First-principles data

Within HISS, Hf-site Ir in monoclinic HfO2 (P21/c) (spin magnetic moments of 0 and 1 μB in charge states -5 and -6, respectively, metastable in charge state -5) (remark: the same atoms are lower as another defect; an unsure charge correction; from an extrapolated curve; such values missed their lab check) is found to have a reorganization energy in charge state -6, from the optimized geometry of charge state -5 of 1.66 eV and a mean number of phonons emitted (Huang–Rhys factor) on relaxing in charge state -6 from the charge -5 geometry of 68.